Computed values

compound & system & theory & remark & core-level C 1s binding-energy shift (relative to C bonded to H, O and 2 C in gaseous VO(OiPr)3) [eV] \\
\hline
(101) face of alpha-cristobalite SiO2 carrying 4.9 hydroxyls per square nanometre as single silanols & C atom (in C3H7O2V; bonded to H, O and 2 C) of the adsorbed product of the step O-VO(OiPr)2* + H → O-VO(OiPr)* + iPrOH (earlier: VO(OiPr)3 binds at O-H and loses OiPr as iPrOH), at a coverage of 0.61/nm² & PBEsol ΔSCF on r2SCAN+rVV10 geometries & not checked against measurements; the product may have lower forms & -0.46 \\